Computed values

compound	symmetry	case	method	remark	work function φ [eV]
Y2BiTe	R-3m	(11-20) surface, 8.7 Å film	GGA-PBEsol	-	3.5
PPt$_6$Y$_2$	R-3m, no. 166	(10-11)-oriented surface, 14.0 Å film	GGA-PBEsol	-	4.2
Cu$_2$Ni$_5$Ti	I4/mmm, no. 139	(100)-oriented surface, 7.2 Å film	r2SCAN+rVV10	-	4.7
MnCu2Ga	Fm-3m	(110) surface, 4.1 Å film	GGA-PBEsol	-	4.6
InPt$_4$	I4/m, no. 87	(100)-oriented surface, 6.3 Å film	r2SCAN+SOC	-	5.0
Au$_9$Sn	C2/m, no. 12	(100)-oriented surface, 9.3 Å film	HSE	doubtful	4.9
NiPd$_5$	R32, no. 155	(10-10)-oriented surface, 6.7 Å film	HSE	-	4.6
AgIn$_4$Mg$_5$	P4/mmm, no. 123	(110)-oriented surface, 6.9 Å film	GGA-PBEsol	-	4.0
Ba$_3$Ge$_4$Zn$_2$	-	(110)-oriented slab, about 8 Å thick (on the ordered crystal's own axes)	r²SCAN	-	2.9
scandium monoxide	R-3m, no. 166	(11-20)-oriented surface, 6.6 Å film	GGA-PBEsol	-	2.7
AgInY$_4$	P4/mmm, no. 123	(110)-oriented surface, 5.0 Å film	HISS	-	3.1
NiPdTaTe$_3$	-	neutral Ta vacancy defect (Vac$_\text{Ta}$) in a sheet, 36-atom cell	vdW-DF-cx	-	4.7
Al$_4$Cu$_2$Ti$_3$	C2/m, no. 12	(001)-oriented surface, 6.8 Å film	r²SCAN	-	4.3
silver	-	(311)-oriented slab, about 10 Å thick, with Al for the outermost Ag	r2SCAN-L	-	4.4
Al$_2$Ca$_3$Si$_2$	Immm, no. 71	(010)-oriented surface, 11.1 Å film	HSE	-	3.4
Mo$_2$Zn	P-3m1, no. 164	(10-10)-oriented surface, 15.3 Å film	r²SCAN	-	3.9
NbSn2S6	-	neutral S vacancy (next to 1 Nb and 2 Sn) in a sheet, 27-atom cell	GGA-PBEsol	doubtful	5.5
Ba$_2$O$_4$V	I4/mmm, no. 139	(001)-oriented surface, 6.6 Å film	LDA	-	0.9
Hf$_5$N$_5$Ti	C2/m, no. 12	(100)-oriented surface, 14.1 Å film	SCAN+rVV10	-	3.5
Al$_2$Ru	I4/mmm, no. 139	(101)-oriented surface, 8.8 Å film	r²SCAN	doubtful	4.4
MoNiB2	P21/m	(010) surface, 9.1 Å film	rVV10	-	5.1
AuPt	P4/nmm, no. 129	(110)-oriented surface, 7.9 Å film	GGA-PBEsol	-	5.5
CrAl	P4/nmm	(100) surface, 11.9 Å film	HSEsol	-	4.3
Nb3Al2C	P4132	(001) surface, 5.3 Å film	r2SCAN+rVV10	-	3.9